Calculated properties

PET-OMat-S (machine-learned potential) gives Sc substituting for Zr (14-fold site) in Zr3Sb4 (I4/mmm) (1 in 15) a substitution energy of -0.1 eV.
r2SCAN+rVV10 gives $\mathrm{Cr_{V}}$ (9-fold site) in tetragonal V$_3$Al (P4/mmm) (site fraction 1/24) a substitution energy of 0.6 eV.
DFT-LDA gives $\mathrm{Cs_{Ba}}$ in cubic perovskite BaFeO$_3$ (site fraction 1/8) (remark: doubtful: it includes the strain energy of another functional's geometry) a substitution energy of 5.3 eV.
r2SCAN meta-GGA predicts that $\mathrm{Se_{Ge}}$ (6-fold site) in monoclinic CaGe$_2$O$_5$ (site fraction 1/8) has a substitution energy of 5.0 eV.